Task: estimate the DD-PBE0 on HSE06 geometries result for interstitial nitrogen (N_i) in ZnO (zinc oxide) (charge +1, spin 1, about Cs symmetry, nucleus: Zn with 3 O at 1.92 to 1.93 Å and 1 N at 2.07 Å, 2.07 Å from the atom with the most spin, mean of 2 alike) (remark: the isotropic part lacks core polarization).
Answer: isotropic hyperfine coupling constant of ⁶⁷Zn 2.23 MHz and Zn-67 anisotropic HFCC A_dip (A∥ = A_iso + 2A_dip) 3.67 MHz